Calculated properties

AgNb2 in P4/nmm was studied in SevenNet-l3i5 (machine-learned potential) (remark: without LO-TO splitting), where its maximum zone-center phonon frequency (no LO-TO splitting) equals 229 cm⁻¹.

Within mBEEF, NbSnTaTe6 in Cm (remark: doubtful: it includes the strain energy of another functional's geometry) is found to have a ΔE_f of -0.28 eV per atom.